Computed values

1. RbHgAlF6 in P312: SOGGA (remark: doubtful: it includes the strain energy of another functional's geometry) formation energy -2.67 eV/atom
2. rhombohedral ordered SrTe$_{0.25}$Se$_{0.75}$ in R$\bar{3}$m, no. 166: N12 (remark: doubtful: it includes the strain energy of another functional's geometry) formation energy -1.77 eV/atom
3. tetragonal ZrIr$_2$Ni in P4/mmm, no. 123: HSE06 formation energy -0.70 eV/atom
4. ZrTi2NbN4 in R3m: PET-OMAD-S (machine-learned potential) formation energy -1.75 eV/atom
5. tetragonal CdPbSe$_2$ in P4/mmm, no. 123: MS2 formation energy -0.44 eV/atom
6. orthorhombic TaTiCo$_4$Al$_4$ in Cmmm, no. 65: LDA (remark: doubtful: it includes the strain energy of another functional's geometry) formation energy -0.30 eV/atom
7. YNiNS in R-3m: rVV10 formation energy -0.80 eV/atom
8. trigonal SrCa$_2$N$_2$ in P$\bar{3}$m1, no. 164: LDA (remark: doubtful: it includes the strain energy of another functional's geometry) formation energy -0.93 eV/atom
9. KLiZnO2 in P3m1: r2SCAN formation energy -1.70 eV/atom
10. rhombohedral Ca$_2$CuAl$_3$ in R$\bar{3}$m, no. 166: HSE06 (remark: doubtful: it includes the strain energy of another functional's geometry) formation energy -0.28 eV/atom
11. monoclinic HgCd$_2$Se$_3$ in Cc, no. 9: PET-OMat-S (machine-learned potential) formation energy -0.48 eV/atom
12. chalcopyrite silver gallium selenide in I$\bar{4}$2d, no. 122: MACE-MPA-0+D3(BJ) (machine-learned potential) formation energy -0.44 eV/atom [measured: formation enthalpy = -239.4 kJ/mol, or -0.6203 eV/atom (298 K, EMF)]